{"formula": "rhombohedral CaPdAuZn", "sg": "R3m, #160", "xc": "PET-MAD-S 1.6 (machine-learned potential)", "GH [GPa]": 27.48, "aggregate Young's modulus Y (VRH) [GPa]": 71.50, "C11 [GPa]": 127.0, "C12 [GPa]": 59.51, "C13 [GPa]": 32.18, "C33 [GPa]": 71.32}
{"formula": "BeZn2CdTe4", "sg": "P-42m", "xc": "PET-OMAD-S+D3(BJ) (machine-learned potential)", "GH [GPa]": 23.31, "aggregate Young's modulus Y (VRH) [GPa]": 61.41, "C11 [GPa]": 76.98, "C12 [GPa]": 46.49, "C13 [GPa]": 45.56, "C33 [GPa]": 74.46}
{"formula": "triclinic ordered BaSi0.75Ge0.25O3", "sg": "P1, #1", "xc": "hybrid DFT (HSE06)", "GH [GPa]": 30.01, "aggregate Young's modulus Y (VRH) [GPa]": 76.44, "frequency of the highest optical mode at Γ in the computed cell [cm⁻¹]": 1031, "BaSiO3–BaGeO3 mixing energy (P212121 endmembers as reference) [meV atom⁻¹]": 1.797, "VRH Poisson's ratio": 0.274, "polycrystalline longitudinal elastic wave velocity vl [km s⁻¹]": 4.608}
{"formula": "tetragonal AgZn2AlO4", "sg": "I-42m, #121", "xc": "DFT-PBEsol", "GH [GPa]": 28.48, "aggregate Young's modulus Y (VRH) [GPa]": 79.95, "C11 [GPa]": 174.6, "C12 [GPa]": 138.6, "C13 [GPa]": 123.1}
{"formula": "rhombohedral AlRhF6", "sg": "R-3, #148", "xc": "AM05", "GH [GPa]": 48.53, "aggregate Young's modulus Y (VRH) [GPa]": 115.7, "frequency of the highest optical mode at Γ in the computed cell [cm⁻¹]": 644.0, "S-wave velocity of the polycrystalline material [km s⁻¹]": 3.271, "elastic-constant Debye temperature TD [K]": 480.6}
{"formula": "tetragonal FeNi2HgN", "sg": "P4/mmm, #123", "xc": "SevenNet-l3i5 (machine-learned potential)", "GH [GPa]": 53.51, "aggregate Young's modulus Y (VRH) [GPa]": 147.5, "C11 [GPa]": 275.7, "C12 [GPa]": 170.9, "C13 [GPa]": 149.0, "C33 [GPa]": 335.3}
{"formula": "cubic LiNbRhTl", "sg": "F-43m, #216", "xc": "PET-OMat-S (machine-learned potential)", "GH [GPa]": 51.75, "aggregate Young's modulus Y (VRH) [GPa]": 137.0, "C11 [GPa]": 172.2, "C12 [GPa]": 108.0, "C44 [GPa]": 71.27, "VRH Poisson's ratio": 0.324}
{"formula": "MgY3O", "sg": "Pm-3m", "xc": "PET-OMAD-S (machine-learned potential)", "GH [GPa]": 45.47, "aggregate Young's modulus Y (VRH) [GPa]": 112.8, "C11 [GPa]": 115.9, "C12 [GPa]": 50.35, "C44 [GPa]": 56.62, "VRH Poisson's ratio": 0.240}
{"formula": "tetragonal MoNb2CN2", "sg": "I4/mmm, #139", "xc": "MACE-MPA-0 (machine-learned potential)", "GH [GPa]": 81.08, "aggregate Young's modulus Y (VRH) [GPa]": 221.2, "C11 [GPa]": 459.0, "C12 [GPa]": 307.4, "C13 [GPa]": 170.9, "C33 [GPa]": 322.6}
{"formula": "rhombohedral WPt5", "sg": "R32, #155", "xc": "SevenNet-0 (machine-learned potential)", "GH [GPa]": 56.19, "aggregate Young's modulus Y (VRH) [GPa]": 157.5, "C11 [GPa]": 348.0, "C12 [GPa]": 243.6, "C13 [GPa]": 211.2, "C33 [GPa]": 376.9}
{"formula": "triclinic ordered CsSbS0.5TeSe0.5", "sg": "P1, #1", "xc": "PET-OMAD-S (machine-learned potential)", "GH [GPa]": 3.48, "aggregate Young's modulus Y (VRH) [GPa]": 9.33, "VRH Poisson's ratio": 0.338, "polycrystalline longitudinal elastic wave velocity vl [km s⁻¹]": 1.788, "S-wave velocity of the polycrystalline material [km s⁻¹]": 0.884, "elastic-constant Debye temperature TD [K]": 85.84}
{"formula": "CaIn2PbI6", "sg": "R3", "xc": "hybrid DFT (HSE06)", "GH [GPa]": 4.70, "aggregate Young's modulus Y (VRH) [GPa]": 12.77, "C11 [GPa]": 22.00, "C12 [GPa]": 14.20, "C13 [GPa]": 12.21, "C33 [GPa]": 17.52}